Computed values

[HSE06-D3//r2SCAN+rVV10] N2O on OH/H-terminated Si(100)-(2×1), one of each per dimer, with the OH groups all on one side of the dimer row, coverage 0.85 per nm², reacted: split into N2 (unbound) and O (on Si), 1 N-O bond opened (remark: not checked against measurements; other products may be lower): reactive adsorption energy from the gas (negative if exothermic) = -4.91 eV
[RPBE-D3//r2SCAN+rVV10] atomic O adsorbed on α-cristobalite SiO2(101) with 4.9 OCH3 per nm², coverage 0.61 per nm², reacted: OH (with H from the surface, on C) (remark: not checked against measurements): reactive adsorption energy from the gas (negative if exothermic) = -4.73 eV, reactive adsorption energy (against half a free O2 molecule) = -1.83 eV